Calculated properties

Crystal & Symmetry & System & Method & Remark & Result \\
\hline
Y$_2$BiO$_2$ & Fmmm & - & DFT (r2SCAN) & - & volume 20 Å³/atom \\
NbRh$_5$ & Cmmm & (1 0 0) surface plane, thickness t = 5.7 Å & HISS & doubtful: it includes the strain energy of another functional's geometry & surface energy σ 3.1 J/m^2 \\
MnFe$_3$Co & Imm2 & - & DFT (r2SCAN) & doubtful: it includes the strain energy of another functional's geometry & enthalpy of formation 0.3 eV per atom \\
Cr$_3$PtAu$_4$ & Cmmm & - & DFT (r2SCAN) & not the ground state & electronic DOS in a window of about ±0.4 eV centered on the Fermi energy 0.735 states/eV per atom; spin polarization near the Fermi level 62.32 %; shear modulus (VRH average) 36.84 GPa; VRH Young's modulus 101.4 GPa; largest single-site spin moment (m$_{max}$) 3.892 μB; excess enthalpy over a mechanical mixture of Cmmm Cr$_3$Pt$_5$ and Cmmm Cr$_3$Au$_5$ 30.66 meV/atom \\